{"compound": "HfZrO4", "space_group": "Pc", "system": "C on O's site next to interstitial H, polar orthorhombic phase, Hf and Zr in alternate (001) planes, charge -3, on the O site with 2 Hf at 2.13 to 2.25 Å and 2 Zr at 2.13 to 2.26 Å", "method": "r²SCAN", "average Bader charge of 2 O atoms 3.7 Å from the defect center [e]": -1.33, "Bader charge of one O atom 4.0 Å from the defect center [e]": -1.33}
{"compound": "AlN(0001) with 75% of the surface Al atoms bearing NH2 and 25% bearing NH3", "system": "reaction N-H* + Hf(MeCp)2Me2 → N-Hf(MeCp)2Me* + CH4 (with that N pulled off the surface in the product's settled form, so that the unit has no bond to the surface; Hf(MeCp)2Me2 = dimethylbis(methylcyclopentadienyl)hafnium), supercell area of 1.00 nm²", "method": "r2SCAN+rVV10", "remark": "a product has no bond to the surface, and might desorb; the polar slab has an unscreened field", "interatomic distance across the newly formed Hf–N bond in the relaxed product [angstrom]": 2.37}